hydrogenated amorphous silicon carbonitride (SiCN:H) with 39% H (modelled as Si36N22C28H54), reaction Si-N + HF → Si-F + H-N of one molecule with one Si-N bond, at one 1.76 Å bond picked for a low transition state, with the attacked Si bonded to 1 H, 1 N and 2 C, and the leaving N to 3 Si at angles of 106° and 117° to the bond, at the transition state by r²SCAN+rVV10 (remark: the glass is a bond-switching model; the highest of 2 saddles) -> distance from the attacked Si to the leaving N 1.87 Å, distance from the attacked Si to the molecule's F 2.50 Å, distance from the molecule's F to the transferred H 1.84 Å, distance from the leaving N to the transferred H 1.05 Å
hydroxylated (101) face of α-cristobalite SiO2 with 4.9 OH nm⁻² present as single silanols, band of the skeletal bend at Mo bonded to three N and O (mixed with the skeletal bend at C bonded to three C and N; Mo-N stretch of N bonded to C and Mo; the higher in wavenumber of 2 such; one mode per cell) at the reacting site after the step O-H* + Mo(NtBu)2(NMe2)2 → O-Mo(NtBu)2(NMe2)* + HNMe2, 1.6 nm² supercell by r²SCAN+rVV10 (remark: such values missed their lab check in r2SCAN+rVV10; the product may have lower forms) -> harmonic wavenumber 642 cm-1, harmonic wavenumber with D in place of H 601 cm-1
dissociation of adsorbed AlClI into AlI* and Cl* on Al-terminated Al3Ti(110) by rev-vdW-DF2 -> Al-Cl distance in the transition state (breaking bond) 3.26 Å, magnitude of the transition state's imaginary frequency (rigid slab) 65 cm-1, net Bader charge on the adsorbate in the transition state -1.01 e, zero-point correction to the forward barrier -0.01 eV
Si(100)-(2×1) with two H per dimer, one on each dimer atom, reaction Ru(tmm)(CO)3 → Ru(tmm)(CO)2* + CO (Ru(tmm)(CO)3 = tricarbonyl(trimethylenemethane)ruthenium), A = 1.18 nm², P = 10 Pa by transition-state theory on HSE06-D3(BJ)//r²SCAN+rVV10 (remark: r2SCAN+rVV10 missed its lab check on sticking probabilities; with estimated vibrations) -> log10 of the net rate per site in s⁻¹, ignoring competing reactions (150 °C) -14.1, log10 of the net rate per site in s⁻¹, ignoring competing reactions (250 °C) -11.3, log10 of the net rate per site in s⁻¹, ignoring competing reactions (350 °C) -9.3, log10 of the net rate per site in s⁻¹, ignoring competing reactions (450 °C) -7.9
a-Si3N4 with 4.3 NH2/nm² and 4.3 NH/nm², reaction Ru(PhEt)(Et-chd) → Ru(PhEt)* + Et-chd (Ru(PhEt)(Et-chd) = (1-ethyl-1,4-cyclohexadiene)(ethylbenzene)ruthenium) at a full inhibitor layer of butanal (bound by butanal → C4H8O*; 0.9 per nm²), 1.16 nm² surface unit cell by r²SCAN+rVV10 (remark: not checked against measurements; from a constrained structure, not a true saddle; its edge-sharing tetrahedra may be unusually reactive; one patch of a glass that a learned potential made; the slab has a lower form) -> transition-state energy (relative to the separated reactants) 0.71 eV, activation barrier (from the adsorbed state) 1.76 eV, shift of the transition-state energy by the inhibitor (inhibited less uninhibited surface, each at its best site) -0.37 eV
amorphous InGaZnO4 of low density (5.53 g/cm³), Ga atom (bonded to 4 O; 3.27 Å from the defect) at an O vacancy holding one H (charge -1; as H on metal; the missing O was bonded to 3 In and 1 Ga; nearest metals Ga at 1.9 Å, In at 2.6 Å, In at 2.7 Å, In at 3.1 Å and Ga at 3.2 Å) by LAK on r²SCAN geometries (remark: such values missed their lab check; a learned potential made the glass; metals trap two of the electrons, and in HSE06 such forms are almost never as stable as charge +1; includes a lasting rearrangement of the glass) -> quadrupole coupling C_Q of ⁷¹Ga -14.1 MHz
hydroxylated (010) surface of β-Ga2O3 with terminal and bridging OH densities of 5.8 and 5.8 nm⁻² respectively, band of the Ga-O stretch of OH bonded to Ga (mixed with the antisymmetric Ga-O stretch of OH bonded to two Ga; the 2nd highest in wavenumber of 3 such; 2 modes per cell), 1.4 nm² supercell by rev-vdW-DF2 (remark: such values missed their lab check in r2SCAN+rVV10; less sure, as it couples to atoms that were held) -> harmonic wavenumber (intensity-weighted mean) 516 cm-1
adsorbed PO on Al-terminated Al3Ta(110) by rev-vdW-DF2 (remark: this method missed its lab check) -> formation energy (against H2O(g), PH3(g) and H2(g)) -1.01 eV